Simulation summary

Formula & Symmetry & Theory & Remark & Result \\
\hline
ordered Li$_2$ZnSi$_{0.5}$Ge$_{0.5}$S$_4$ & C2 & GGA-PBEsol & - & density 2.765 g/cm³; mean distance to the nearest neighbour 2.254 Å; lattice constant a 7.845 Å; lattice constant b 10.06 Å; lattice constant c 7.845 Å; β of the conventional cell 90.01 ° \\
ordered Ta$_{1.5}$Nb$_{2.5}$N$_3$ & Amm2 & GGA-PBEsol & - & density 11.12 g/cm³; mean distance to the nearest neighbour 2.154 Å; mean distance from Nb to its 4 nearest neighbours 2.169 Å; mean distance from Ta to its 4 nearest neighbours 2.171 Å \\
ordered Zr$_{2.5}$Ti$_{0.5}$Sn & Pm & r²SCAN & - & density 7.080 g/cm³; mean distance to the nearest neighbour 2.993 Å; lattice constant a 5.682 Å; lattice constant b 5.064 Å; lattice constant c 6.043 Å; β of the conventional cell 90.28 ° \\
Hg$_2$Cd$_3$ZnS$_4$Se$_2$ & P1 & HSE & - & density 5.856 g/cm³; mean distance to the nearest neighbour 2.493 Å; lattice constant a 7.217 Å; lattice constant b 7.235 Å; lattice constant c 7.241 Å; mean distance from Hg to its 4 nearest neighbours 2.614 Å \\
Al6N4AsP & Cm & r²SCAN & - & density 3.398 g/cm³; mean distance to the nearest neighbour 1.989 Å; lattice constant a 5.788 Å; lattice constant b 10.22 Å; lattice constant c 5.352 Å; β of the conventional cell 90.09 ° \\
BaSrPt2Te2 & Imm2 & r²SCAN & - & density 8.622 g/cm³; mean distance to the nearest neighbour 2.930 Å; lattice constant a 4.639 Å; lattice constant b 18.00 Å; lattice constant c 8.029 Å; mean distance from Ba to its 12 nearest neighbours 3.508 Å \\
ordered Zn$_{0.2}$Hg$_{0.8}$S$_{0.4}$Se$_{0.6}$ & F222 & r²SCAN & - & density 7.276 g/cm³; mean distance to the nearest neighbour 2.565 Å; mean distance from Zn to its 4 nearest neighbours 2.394 Å \\
AlNi$_2$ & Pnma & r²SCAN & - & density 7.120 g/cm³; mean distance to the nearest neighbour 2.416 Å; lattice constant a 4.938 Å; lattice constant b 3.723 Å; lattice constant c 7.325 Å; mean distance from Ni to its 13 nearest neighbours 2.566 Å \\
Sc$_6$As$_2$PSb$_3$ & C2/m & r²SCAN & - & density 5.012 g/cm³; mean distance to the nearest neighbour 2.764 Å; lattice constant a 6.872 Å; lattice constant b 11.89 Å; lattice constant c 6.999 Å; β of the conventional cell 109.1 ° \\
Ba4Sr8MgIn3 & I4mm & r²SCAN & - & density 3.514 g/cm³; mean distance to the nearest neighbour 3.711 Å; lattice constant a 8.478 Å; lattice constant c 21.29 Å; mean distance from Mg to its 8 nearest neighbours 3.649 Å; mean distance from In to its 8 nearest neighbours 3.582 Å \\
V$_2$FeBaAgNaO$_8$ & P3m1 & r²SCAN & - & density 5.081 g/cm³; mean distance to the nearest neighbour 1.893 Å; lattice constant a 5.495 Å; lattice constant c 6.922 Å; mean distance from Na to its nearest neighbour 2.321 Å; mean distance from Ag to its nearest neighbour 2.288 Å \\
ordered Ca$_2$Au$_3$InAl$_{0.5}$Ga$_{3.5}$ & I$\bar{4}$2m & r²SCAN & - & density 8.356 g/cm³; mean distance to the nearest neighbour 2.715 Å; lattice constant a 6.074 Å; lattice constant c 22.48 Å; mean distance from Ga to its 4 nearest neighbours 2.637 Å; mean distance from Al to its 4 nearest neighbours 2.573 Å \\
Rb2KTa3O9 & P3m1 & GGA-PBEsol & - & density 7.678 g/cm³; mean distance to the nearest neighbour 2.133 Å; lattice constant a 5.676 Å; lattice constant c 6.952 Å; mean distance from Ta to its 3 nearest neighbours 1.964 Å \\
BiCoLa$_4$Sb & Amm2 & GGA-PBEsol & - & density 7.779 g/cm³; mean distance to the nearest neighbour 2.868 Å; lattice constant a 4.796 Å; lattice constant b 5.116 Å; lattice constant c 16.45 Å; mean distance from Bi to its 16 nearest neighbours 3.824 Å \\
Ni$_4$Co$_4$Ti$_3$Sc & Cm & r²SCAN & doubtful & density 7.210 g/cm³; mean distance to the nearest neighbour 2.470 Å; lattice constant a 8.347 Å; lattice constant b 4.643 Å; lattice constant c 8.349 Å; β of the conventional cell 110.3 ° \\
Mg4Rh8Al3Si & Pm-3m & r²SCAN & - & density 7.854 g/cm³; mean distance to the nearest neighbour 2.586 Å; lattice constant a 6.015 Å; mean distance from Si to its 8 nearest neighbours 2.568 Å; mean distance from Al to its 8 nearest neighbours 2.617 Å \\
Na2BaSrB2O6 & Cm & GGA-PBEsol & - & density 4.197 g/cm³; mean distance to the nearest neighbour 1.750 Å; lattice constant a 9.368 Å; lattice constant b 5.472 Å; lattice constant c 6.111 Å; β of the conventional cell 101.1 ° \\
NiNb$_8$ & I4/mmm & r²SCAN & - & density 8.595 g/cm³; mean distance to the nearest neighbour 2.782 Å; lattice constant a 9.636 Å; lattice constant c 3.337 Å; mean distance from Nb to its 12 nearest neighbours 2.956 Å \\
Al$_4$Mo$_3$Nb & I4mm & r²SCAN & - & density 6.456 g/cm³; mean distance to the nearest neighbour 2.701 Å; lattice constant a 4.632 Å; lattice constant c 11.72 Å; mean distance from Mo to its 14 nearest neighbours 2.910 Å; mean distance from Nb to its 14 nearest neighbours 2.919 Å \\
Li3Nb2VCo3Al3 & Cc & r²SCAN & - & density 5.514 g/cm³; mean distance to the nearest neighbour 2.455 Å; lattice constant a 7.284 Å; lattice constant b 12.51 Å; lattice constant c 7.253 Å; β of the conventional cell 110.0 ° \\
Ir$_2$Ba$_2$S$_3$O & Pm & r²SCAN & - & density 6.848 g/cm³; mean distance to the nearest neighbour 2.365 Å; lattice constant a 6.113 Å; lattice constant b 5.452 Å; lattice constant c 6.272 Å; β of the conventional cell 116.5 ° \\
ordered Ta$_{0.25}$Nb$_{0.75}$C & Pm$\bar{3}$m & GGA-PBEsol & - & density 9.610 g/cm³; mean distance to the nearest neighbour 2.222 Å; lattice constant a 4.443 Å; mean distance from Nb to its 6 nearest neighbours 2.222 Å; mean distance from Ta to its 6 nearest neighbours 2.222 Å \\
ScTi3AsP & Amm2 & r²SCAN & - & density 5.005 g/cm³; mean distance to the nearest neighbour 2.645 Å; lattice constant a 5.234 Å; lattice constant b 5.231 Å; lattice constant c 14.28 Å; mean distance from As to its 9 nearest neighbours 2.682 Å \\
ZnAgCr$_4$Se$_8$ & F$\bar{4}$3m & r²SCAN & - & density 5.634 g/cm³; mean distance to the nearest neighbour 2.498 Å; lattice constant a 10.61 Å; mean distance from Se to its 4 nearest neighbours 2.530 Å \\
ScSb$_3$Se$_4$S$_2$ & Pm & HSE06+D3 & - & density 5.001 g/cm³; mean distance to the nearest neighbour 2.627 Å; lattice constant a 7.008 Å; lattice constant b 3.883 Å; lattice constant c 9.937 Å; β of the conventional cell 104.0 ° \\
Ga$_2$LaSiGe & P3m1 & r²SCAN & - & density 5.646 g/cm³; mean distance to the nearest neighbour 2.640 Å; mean distance from Ge to its 4 nearest neighbours 2.571 Å; mean distance from Si to its 4 nearest neighbours 2.528 Å \\
Ba4RhAu & P4/mmm & r²SCAN & - & density 6.088 g/cm³; mean distance to the nearest neighbour 3.311 Å; lattice constant a 5.454 Å; lattice constant c 7.788 Å; mean distance from Ba to its 10 nearest neighbours 3.662 Å \\
Co$_4$Sc$_3$LaGe$_2$Si$_2$ & I4mm & r²SCAN & - & density 5.796 g/cm³; mean distance to the nearest neighbour 2.477 Å; lattice constant a 5.450 Å; lattice constant c 13.72 Å; mean distance from La to its 8 nearest neighbours 3.039 Å; mean distance from Sc to its 8 nearest neighbours 2.772 Å \\
ordered Mg$_{0.5}$Zn$_{0.5}$Se & Pm & HSE & - & density 4.164 g/cm³; mean distance to the nearest neighbour 2.492 Å; lattice constant a 6.713 Å; lattice constant b 8.240 Å; lattice constant c 7.140 Å; β of the conventional cell 90.00 ° \\
ordered AlAs$_{0.3}$P$_{0.5}$Sb$_{0.2}$ & Pm & GGA-PBEsol & - & density 4.109 g/cm³; mean distance to the nearest neighbour 2.536 Å; lattice constant a 6.329 Å; lattice constant b 3.644 Å; lattice constant c 15.78 Å; β of the conventional cell 97.53 ° \\
Sc$_2$HfLa$_6$ & Immm & r²SCAN & - & density 6.354 g/cm³; mean distance to the nearest neighbour 3.443 Å; lattice constant a 4.963 Å; lattice constant b 10.73 Å; lattice constant c 10.81 Å; mean distance from Sc to its 12 nearest neighbours 3.585 Å \\
LaB4C4 & P-6m2 & r²SCAN & - & density 3.266 g/cm³; mean distance to the nearest neighbour 1.686 Å; lattice constant a 5.395 Å; lattice constant c 4.643 Å; mean distance from C to its 3 nearest neighbours 1.558 Å; mean distance from B to its 3 nearest neighbours 1.558 Å \\